Simulation summary

Crystal, Symmetry, System, Functional, Result
Cu₂₁CoGe₃(1 1 0) slab, #63, -, "learned potential, on a structure that it relaxed and DFT didn't", "H adsorption energy from a machine-learned potential (geometry optimized with that potential, not DFT) -0.43 eV; OH adsorption energy from a machine learning potential (structure relaxed with that potential, not DFT) -0.10 eV; H adsorption energy minus OH adsorption energy from a machine-learned potential (geometry optimised with that potential, not DFT) -0.33 eV"
Fe₃Te₄(1 1 1) slab, #227, slab: large, "learned potential, on a structure that it relaxed and DFT didn't", "H adsorption energy from a machine-learned potential (geometry optimized with that potential, not DFT) 0.27 eV"
Nb2VS4, P21/m, "(001) surface, slab: large", "learned potential, on a structure that it relaxed and DFT didn't", "H adsorption energy from a machine-learned potential (geometry optimized with that potential, not DFT) -0.94 eV; N adsorption energy from a machine-learned potential (geometry optimized with that potential, not DFT) -1.53 eV; hydrogen adsorption energy minus nitrogen adsorption energy from a machine-learning force field (MLFF), on an MLFF-optimised structure not optimised by DFT 0.60 eV"
AuWTa(0 0 1) slab, #129, -, "learned potential, on a structure that it relaxed and DFT didn't", "H adsorption energy from a machine-learned potential (geometry optimized with that potential, not DFT) -0.14 eV"
Pr2CuGe6, C2/m, (221) surface, "learned potential, on a structure that it relaxed and DFT didn't", "H adsorption energy from a machine-learned potential (geometry optimized with that potential, not DFT) -0.28 eV; S adsorption energy from a machine-learned potential (geometry optimized with that potential, not DFT) -2.05 eV; hydrogen adsorption energy minus sulfur adsorption energy from a machine-learning force field (MLFF), on an MLFF-optimised structure not optimised by DFT 1.76 eV"
MoNiN₂(0001) slab, #194, slab: large, "learned potential, on a structure that it relaxed and DFT didn't", "H adsorption energy from a machine-learned potential (geometry optimized with that potential, not DFT) -1.50 eV"
Nb7Pd4Pt12Au4, Cm, "(001) surface, slab: large", "learned potential, on a structure that it relaxed and DFT didn't", "H adsorption energy from a machine-learned potential (geometry optimized with that potential, not DFT) -0.34 eV; OH adsorption energy from a machine learning potential (structure relaxed with that potential, not DFT) 0.85 eV; H adsorption energy minus OH adsorption energy from a machine-learned potential (geometry optimised with that potential, not DFT) -1.20 eV"
CuNi₂Ta(0 0 1) slab, #12, -, "learned potential, on a structure that it relaxed and DFT didn't", "H adsorption energy from a machine-learned potential (geometry optimized with that potential, not DFT) -0.23 eV; OH adsorption energy from a machine learning potential (structure relaxed with that potential, not DFT) -0.06 eV; H adsorption energy minus OH adsorption energy from a machine-learned potential (geometry optimised with that potential, not DFT) -0.17 eV"
GaPtSi(1 1 1) slab, #216, -, "learned potential, on a structure that it relaxed and DFT didn't", "H adsorption energy from a machine-learned potential (geometry optimized with that potential, not DFT) -0.32 eV; CO adsorption energy from a machine learning potential (structure relaxed with that potential, not DFT) -0.39 eV; H adsorption energy minus CO adsorption energy from a machine-learned potential (geometry optimised with that potential, not DFT) 0.08 eV"
Heusler AlAu₂Sc(1 1 0) slab, -, slab: large, "learned potential, on a structure that it relaxed and DFT didn't", "H adsorption energy from a machine-learned potential (geometry optimized with that potential, not DFT) -0.37 eV; S adsorption energy from a machine-learned potential (geometry optimized with that potential, not DFT) -2.60 eV; hydrogen adsorption energy minus sulfur adsorption energy from a machine-learning force field (MLFF), on an MLFF-optimised structure not optimised by DFT 2.23 eV"
Ti3ZnGa8, P4/mmm, "(113) surface, slab: large", "learned potential, on a structure that it relaxed and DFT didn't", "H adsorption energy from a machine-learned potential (geometry optimized with that potential, not DFT) -0.11 eV; N adsorption energy from a machine-learned potential (geometry optimized with that potential, not DFT) -0.14 eV; hydrogen adsorption energy minus nitrogen adsorption energy from a machine-learning force field (MLFF), on an MLFF-optimised structure not optimised by DFT 0.03 eV"
GaNi₃Si₅(1 0 1) slab, #44, -, "learned potential, on a structure that it relaxed and DFT didn't", "H adsorption energy from a machine-learned potential (geometry optimized with that potential, not DFT) -0.12 eV; CO adsorption energy from a machine learning potential (structure relaxed with that potential, not DFT) -0.10 eV; H adsorption energy minus CO adsorption energy from a machine-learned potential (geometry optimised with that potential, not DFT) -0.02 eV"